DFT results

| compound | space group | case | method | E_surf [J/m^2] |
|---|---|---|---|---|
| Sc4PtIn3 | P4/mmm | (110) surface, 9.1 Å film | r²SCAN | 1.0 |